When D022-ScAl<sub>3</sub> is calculated with r²SCAN, the wavelength (dip in reflectance) is 670 nm and the reflectance (dip in reflectance) is 41 %.